DFT results

cubic lanthanum aluminate (Pm-3m, #221) was studied in r²SCAN, where its Poisson's ratio (Voigt–Reuss–Hill average) equals 0.230, its longitudinal wave velocity of the polycrystalline aggregate equals 7.817 km/s, its aggregate shear-wave velocity V<sub>S</sub> equals 4.628 km/s and its Θ<sub>D</sub> (elastic) equals 689.7 K.
zinc-blende AlP (F-43m) was studied in GGA-PBE, where its Poisson's ratio (Voigt–Reuss–Hill average) equals 0.261, its Vickers hardness (empirical model) equals 7.116 GPa, its longitudinal wave velocity of the polycrystalline aggregate equals 7.944 km/s, its aggregate shear-wave velocity V<sub>S</sub> equals 4.520 km/s and its Θ<sub>D</sub> (elastic) equals 543.4 K. In experiments on it, the microindentation hardness is 5.5 GPa and the Debye temperature is 687 K (300 K).
alpha-tin was studied in r²SCAN (remark: doubtful: two programs disagree under PBEsol), where its Poisson's ratio (Voigt–Reuss–Hill average) equals 0.253. In the lab, Sn (I41/amd) shows a Poisson's ratio of 0.33 (293 K, annealed).
Within PBE+D3(BJ), MgS (F-43m) is found to have a Poisson's ratio (Voigt–Reuss–Hill average) of 0.361, a longitudinal wave velocity of the polycrystalline aggregate of 6.363 km/s, an aggregate shear-wave velocity V<sub>S</sub> of 2.968 km/s and a Θ<sub>D</sub> (elastic) of 353.9 K.
zinc-blende SiGe (F-43m) was studied in GGA-PBE, where its Poisson's ratio (Voigt–Reuss–Hill average) equals 0.203, its Vickers hardness (empirical model) equals 8.352 GPa, its longitudinal wave velocity of the polycrystalline aggregate equals 6.263 km/s, its aggregate shear-wave velocity V<sub>S</sub> equals 3.823 km/s and its Θ<sub>D</sub> (elastic) equals 447.9 K.
Within r²SCAN, TiGe (F-43m, #216) (at the lattice parameters of PbGe) is found to have a Poisson's ratio (Voigt–Reuss–Hill average) of 0.252, a longitudinal wave velocity of the polycrystalline aggregate of 3.254 km/s, an aggregate shear-wave velocity V<sub>S</sub> of 1.873 km/s and a Θ<sub>D</sub> (elastic) of 194.6 K.
cubic strontium zirconate (Pm-3m, #221) was studied in GGA-PBE, where its Poisson's ratio (Voigt–Reuss–Hill average) equals 0.255, its longitudinal wave velocity of the polycrystalline aggregate equals 7.263 km/s, its aggregate shear-wave velocity V<sub>S</sub> equals 4.165 km/s and its Θ<sub>D</sub> (elastic) equals 564.1 K. Experimentally, SrZrO3 (Pnma) has a Poisson's ratio of 0.25.
Within GGA-PBE, Ge3N4 (Fd-3m) (on the lattice of Si3N4) is found to have a Poisson's ratio (Voigt–Reuss–Hill average) of 0.313, a longitudinal wave velocity of the polycrystalline aggregate of 9.901 km/s, an aggregate shear-wave velocity V<sub>S</sub> of 5.168 km/s and a Θ<sub>D</sub> (elastic) of 845.6 K.